Computed values

When Ag3Al2F9 (space group No. 167) is calculated with r2SCAN meta-GGA, the volume is 12.1 Å³/atom.

We ran r2SCAN shifted to the HSE06 gap on RbTl2ScF6 (space group No. 14) and found that its onset of direct absorption at 1 per μm is 5.84 eV, its calculated onset above band gap is 0.10 eV, its onset of direct absorption at 10 per μm is 6.01 eV, its direct absorption at 589 nm is 0.00 per μm and its efficiency of an ideal solar cell 0.5 μm thick by direct absorption is 0.0 %.

When FeV3O8 (space group Cm) is calculated with HSE06 hybrid DFT, the calculated band gap is 2.07 eV.

We ran r2SCAN meta-GGA on Li3LaPu2S6 (space group C2/m) and found that its energy above hull is 30 meV/atom, its cohesive energy is 4.71 eV/atom, its density is 5.25 g/cm³ and its formation energy with spin-orbit coupling is -1.955 eV/atom.

When YCoSn (space group No. 62) is calculated with r2SCAN meta-GGA, the volume is 21.1 Å³/atom.

We ran r2SCAN meta-GGA on La3MgNi8 (space group No. 160) and found that its mean Bader basin volume (La) is 19.5 Å³, its mean Bader basin volume (Mg) is 6.3 Å³ and its mean Bader basin volume (Ni) is 15.1 Å³.

We ran r2SCAN+rVV10 on Y5Fe2Te2 (space group No. 63) and found that its electrons per atom (filled shells, Te 5p) is 4.5 and its band centre from the Fermi level (filled shells, Te 5p) is -4.06 eV.

We ran r2SCAN+rVV10 on Ba2Ga3Bi2 (space group No. 12) and found that its elastic constant (C11) is 54.1 GPa, its elastic constant (C12) is 28.8 GPa, its elastic constant (C13) is 8.6 GPa, its elastic constant (C22) is 51.2 GPa, its elastic constant (C23) is 25.4 GPa and its elastic constant (C33) is 78.0 GPa.

We ran r2SCAN meta-GGA on ZrCu4Zn5 (space group No. 123) and found that its colour CIELAB (L*) is 80, its colour CIELAB (a*) is 12, its colour CIELAB (b*) is 14 and its colour CIELAB (C*) is 19.

When Zr4FeIr (space group I422) is calculated with r2SCAN meta-GGA (remark: metallic, and in good metals electrons carry most of the heat), the bulk over shear modulus is 3.65, the longitudinal sound speed is 4.49 km/s, the transverse sound speed is 2.01 km/s, the mean sound speed is 2.27 km/s, the Debye temperature is 250 K and the minimum lattice thermal conductivity is 0.65 W/(m K).

We ran r2SCAN meta-GGA on Sc4Ga3Sn (space group No. 44) and found that its formation energy is -0.67 eV/atom.

When WMo8 (space group I4/mmm) is calculated with r2SCAN meta-GGA (remark: metallic, and in good metals electrons carry most of the heat), the bulk over shear modulus is 2.13, the longitudinal sound speed is 6.36 km/s, the transverse sound speed is 3.41 km/s, the mean sound speed is 3.81 km/s, the Debye temperature is 453 K and the minimum lattice thermal conductivity is 1.2 W/(m K).